DFT results

Q: What does LAK on r²SCAN geometries give for an O atom (bonded to 2 In and 2 Zn at 1.91 to 2.28 Å) in a-InGaZnO4 (defect-free, melt-quenched sample 6) (remark: such values missed their lab check; a learned potential made the glass)?
A: The C_Q(¹⁷O) is -2.52 MHz.